c-boron arsenide, shear strain of +3.38% between the [110] and [001] directions
functional: r2SCAN
elastic strain energy: 7.694 meV atom⁻¹
shear stress σ_s: 5.317 GPa

Ag2SiS3 (Cc), -2% uniaxial strain parallel to [010]
functional: MS0
elastic strain energy: 1.617 meV atom⁻¹
tension-positive uniaxial stress: -1.142 GPa

Al3BP3As (Pmm2), (001) in-plane biaxial strain of +1.5%
functional: optB86b-vdW
elastic strain energy: 3.760 meV atom⁻¹
mean biaxial stress (tension positive): 2.119 GPa

Cu4ZrS4 (I-42m), +1.6% (110) biaxial strain, out-of-plane dimension fixed
functional: PBEsol
elastic strain energy: 5.498 meV atom⁻¹
mean biaxial stress (tension positive): 2.962 GPa

Mg3NSb (Pm-3m), (001) in-plane biaxial strain of -0.8%
functional: SevenNet-0 (machine-learned potential)
elastic strain energy: 0.801 meV atom⁻¹
mean biaxial stress (tension positive): -0.961 GPa

ordered GaP0.5Sb0.5 (R3m), +2.4% uniaxial deformation along [0001], cell otherwise fixed
functional: PET-MAD-S 1.6 (machine-learned potential)
elastic strain energy: 5.491 meV atom⁻¹
tension-positive uniaxial stress: 2.939 GPa

VPt (P4/mmm), (001) in-plane biaxial strain of -2%
functional: MEAM (force field)
elastic strain energy: 19.83 meV atom⁻¹
mean biaxial stress (tension positive): -9.450 GPa

K2Li2SeTe (P4mm), -2.4% uniaxial strain along [110]
functional: r2SCAN
elastic strain energy: 2.162 meV atom⁻¹
tension-positive uniaxial stress: -1.082 GPa

ordered Ge0.25Si0.75 (P-4m2), +2.4% uniaxial deformation along [100], cell otherwise fixed
functional: GFN1-xTB (tight binding)
elastic strain energy: 5.571 meV atom⁻¹
tension-positive uniaxial stress: 3.201 GPa

MgSiO3 (C2/m), +1.6% biaxial strain in the (001) plane
functional: rigid-ion Morse (force field)
elastic strain energy: 4.748 meV atom⁻¹
mean biaxial stress (tension positive): 4.527 GPa

Ta2W2Mo (I4mm), +3% uniaxial strain parallel to [100]
functional: EAM (force field)
elastic strain energy: 10.65 meV atom⁻¹
tension-positive uniaxial stress: 6.645 GPa

cubic spinel cadmium indate, (111) in-plane biaxial strain of +2.4%
functional: PBEsol
elastic strain energy: 11.08 meV atom⁻¹
mean biaxial stress (tension positive): 5.222 GPa